[r²SCAN+rVV10] amorphous 35SiO2–7TiO2–58TeO2 (mol%) (remark: a learned potential made the glass): dens. = 4.40 g/cm3
[r²SCAN+rVV10] amorphous 70.1ZnO–14.9Ga2O3–14.9In2O3 (mol%) (remark: a learned potential made the glass): dens. = 5.74 g/cm3
[r²SCAN+rVV10] amorphous 44.6Al2O3–46.2HfO2–9.2La2O3 (mol%) (remark: a learned potential made the glass): mass density ρm = 5.831 g/cm3, elastic modulus = 140.341 GPa, average cation coordination = 5.457, average bond distance = 2.038 Å, formation energy per atom = -3.458 eV atom⁻¹
[r²SCAN+rVV10] amorphous 33.5SnO2–32.4ZnO–25.9SiO2–8.1Ga2O3 (mol%) (remark: a learned potential made the glass): dens. = 5.06 g/cm3